Computed values

orthorhombic Pd4Pt5 (Immm) / DFT-r2SCAN / formation energy -0.03 eV per atom
rhombohedral MgCu3Ga3 (R-3) / DFT-r2SCAN / interband ε2 (3 eV) 22 / interband ε2 (5 eV) 6.0
hexagonal PdSe (P63/mmc) / DFT-r2SCAN / interband ε2 (0.5 eV) 164 / interband ε2 (0.75 eV) 58 / interband ε2 (1 eV) 35 / interband ε2 (1.25 eV) 20 / interband ε2 (1.5 eV) 16 / interband ε2 (2 eV) 11
Sr2CuO2Br (R-3m) / DFT-r2SCAN / electron mass (in the ab plane) 0.89 m_e / electron mass (along c) 1.5 m_e